InGaZnO4 quenched into the amorphous state at 270 K ps⁻¹, O atom (neighbours Ga at 1.83 Å (which has 4 O), Zn at 1.96 Å (4 O), In at 2.13 Å (6 O)), quenched structure 1, no defects by HSE06 ΔSCF on r²SCAN geometries (remark: not checked against measurements; a learned potential made the glass) → XPS chemical shift ΔEb of the O 1s level relative to its mean in the defect-free film -0.07 eV